Hf2VTiO8 (space group Pmm2, orthorhombic) was studied in GGA-PBEsol, where its energy of formation equals -3.0 eV/atom.

Within MACE-MPA-0 (machine-learned potential), Sr2HfLaO6 (space group Fm-3m) is found to have an energy of formation of -3.0 eV/atom.

ordered InSe0.75S0.25 (space group P3m1, trigonal) (P3m1-ordered, unlike-pair fraction 0%) was studied in PBE+D3(BJ), where its energy of formation equals -0.5 eV/atom.

MgF2 (space group Imma, orthorhombic) (initial structure: C2/m) was studied in PET-MAD-S 1.6+D3(BJ) (machine-learned potential), where its energy of formation equals -3.7 eV/atom. Experiment gives MgF2 (P42/mnm) a formation enthalpy of -1120 kJ/mol (298 K).